crystal & space group & theory & remark & formation energy [eV/atom] \\
\hline
Hf$_{3}$S$_{3}$Se$_{2}$Te & P3m1 & MACE-MPA-0 (machine-learned potential) & doubtful: it includes the strain energy of another functional's geometry & -1.36 \\